DFT results

According to rev-vdW-DF2, CH2 on CH3-precovered Mo(110) (5.3 CH3/nm²) (1.12 nm² cell) (remark: the layer rearranges into a higher form than its reference, and a lower one may exist) has a shortest C-Mo distance (adsorbate C, surface Mo) of 2.17 angstrom, a shortest H-Mo distance (adsorbate H, surface Mo) of 2.00 angstrom and a longest C-H bond length in the adsorbate of 1.19 angstrom.
At the rev-vdW-DF2 level, CH3C(CH3)CH3 adsorbed on the Mo/N-terminated (001) surface of β-Mo2N shows a shortest C-Mo distance (adsorbate C, surface Mo) of 2.26 angstrom and a C–C bond distance in the adsorbate of 1.53 angstrom.